formula  space group  system  functional  remark  result
Ba4Mg5La  P4/mmm  (110) surface, 11.8 Å film  SOGGA  -  vacuum work function 2.54 eV
epsilon-indium monoselenide  -  point defect $\mathrm{Be_{Se}}$ (site 2 of 2), 1 in 16  optB86b-vdW  doubtful: it includes the strain energy of another functional's geometry  substitution energy 3.68 eV
CeCo2Ge2  I4/mmm, tetragonal  -  DFT-PBEsol  -  maximum site-projected spin moment 0.410 μB
bcc vanadium  -  point defect $\mathrm{Bi_{V}}$, 1 in 32  hybrid DFT (HSE06)  -  substitution energy -0.38 eV